DFT results

At the ωB97X-D3(BJ) level, an intermediate of the gas-phase protolysis WH2Cp2 + PH3 → WH(PH2)Cp2 + H2 (singlet, whose only reacting bonds are the old W-H and the new W-P) shows a H–H distance (bond formed in the reaction) of 1.73 angstrom and a MBO(H–H) for the bond made in the reaction of 0.03. At the ωB97X-D3(BJ) level, the transition state of the gas-phase reaction MoH2Cp2 + Si(OH)(CH3)(OSiH3)2 → MoH(OSi(CH3)(OSiH3)2)Cp2 + H2 (singlet path; second reactant: a molecular model of a silanol beside a methyl; surface modeled: a low-k organosilicate) shows a length of the forming H–H bond of 0.80 angstrom and a forming H···H Mayer bond order of 0.76.